CePrO2Te [I4mm] by r2SCAN shifted to the HSE06 gap → refractive index at long wavelengths 2.30, electronic permittivity 5.27, refractive index at 589 nm 2.39, birefringence at long wavelengths 0.110, birefringence at 589 nm 0.121, onset of direct absorption at 1 per μm 2.87 eV
cesium strontium plutonium chloride (CsSrPuCl₆) [P3̄1c] by r2SCAN+rVV10 → magnetic moment 0.56 μB per atom
C₁₇H₁₆O₄ [P1] by r2SCAN+rVV10 → mean Bader basin volume (C) 9.3 Å³, mean Bader basin volume (H) 6.4 Å³, mean Bader basin volume (O) 14.4 Å³
C7H7ClCuN [P21/c] by r2SCAN+rVV10 → calculated least direct gap 2.31 eV